tetragonal (P42/nmc) Hf0.5Zr0.5O2 with Sc on 6.25% of the cation sites and compensating vacancies on 1.56% of the O sites, clamped to the polar phase's (001) plane at 0% biaxial strain, in its own lowest orientation, one quasi-random Hf15Zr15Sc2O63 cell; HSE06 on r2SCAN+rVV10 geometries (remark: the same calculation in r2SCAN+rVV10 missed its lab check); energy relative to the polar Pca21 film 42.6 meV per formula unit
electron-induced dipolar dissociation of gaseous SiOF(OH) into O⁻ and SiF(OH)⁺; r2SCAN-D4//ωB97X-D3(BJ) (remark: not checked against measurements); thermochemical threshold energy at 0 K 13.73 eV
Σ59 (553)[1-10] symmetric tilt grain boundary in bcc Mo; LAK + Landauer transport (remark: the same calculation in r2SCAN missed its lab check); specific resistance 1.01 fΩ m²; mean electron reflection probability 53.8 %; Landauer conductance per area 0.5339 ×10¹⁵ S/m²
cubic Ir (Fm-3m), free-standing (111) slab, 1.11 nm thick,, 5-atomic-layer slab, ordered N adsorption on the top side at a coverage of 7.8 × 10¹⁴ atoms/cm², conduction along [1-21] at 300 K; RPBE on rescaled r2SCAN geometries (remark: not checked against measurements); ballistic conductance per width 21.5 G₀/nm; ballistic conductance per cross-sectional area 1.48 ×10¹⁵ S/m²; ratio to the bulk's ballistic conductance per area 0.750; ratio to the bulk's conductivity (at the same constant relaxation time) 0.507; ratio to the clean film's ballistic conductance (along the same crystal direction) 0.857